Calculated properties

compound & space group & system & functional & remark & result & measured \\
\hline
SrCaAu$_{2}$Zn$_{2}$ & Pmc2$_{1}$ & 1 + 1 superlattice & DFT (PBEsol) & - & density of states N(E) averaged over approximately E$_{F}$ ± 0.4 eV 0.553 states/eV per atom & - \\
B2 PdCu & Pm-3m & - & DFT (r2SCAN) & - & density of states N(E) averaged over approximately E$_{F}$ ± 0.4 eV 1.058 states/eV per atom & - \\
CoNiSi$_{2}$ & P2$_{1}$/m & 4 + 4 superlattice & DFT (r2SCAN) & - & density of states N(E) averaged over approximately E$_{F}$ ± 0.4 eV 0.268 states/eV per atom; spin polarization near the Fermi level -25.66 %; max. atomic spin moment m$_{s}$ 0.590 μ_B & - \\
WNi$_{3}$ & P4/mmm & - & DFT (PBEsol) & - & mass density 12.75 g/cm^3; nearest-neighbor distance averaged over all atoms 2.486 Å; a 2.616 Å; unit-cell parameter c 6.852 Å; average nearest-neighbor distance around W (CN = 12) 2.601 Å & - \\
Cu3Sn & I4/mmm & - & hybrid DFT (HSE06) & - & calculated band gap 0.00 eV & Cu3Sn (phase not stated): band gap = 0 eV (a metal, no gap) \\
RuCoCuGa & P4mm & - & DFT (r2SCAN) & - & magnetization M 0.55 μB per atom & - \\
CaCdSi2O6 & P4/mmm & 1 + 1 superlattice & DFT (r2SCAN) & - & hole effective mass (harmonic mean over directions) 1.127 mₑ & - \\
MgMnSe$_{2}$ & P4/nmm & 4 + 4 superlattice & HISS & not the ground state & calculated band gap 1.75 eV & - \\
InAu2Sb & Amm2 & - & DFT (PBEsol) & - & density of states N(E) averaged over approximately E$_{F}$ ± 0.4 eV 0.379 states/eV per atom & - \\
VW$_{2}$Si$_{3}$C$_{6}$ & P3m1 & - & hybrid DFT (HSE06) & - & calculated band gap 0.00 eV & - \\
ZrSnO$_{4}$ & Pmmn & 2 + 2 superlattice & GW (G₀W₀@r2SCAN) & - & calculated band gap 3.70 eV & - \\
IrFe2Co2Ni & P21 & 2 + 2 superlattice & DFT (PBEsol) & - & volume 11.2 Å^3/atom & - \\